crystal	symmetry	system	theory	remark	result
Y4AsSe3	Pm-3m	Cl substituting for Se, 1 in 12	DFT (PBEsol)	-	substitutional energy 1.2 eV
mu-Fe6Nb7	-	-	MEAM (force field)	without LO-TO splitting	maximum zone-center phonon frequency (no LO-TO splitting) 304 1/cm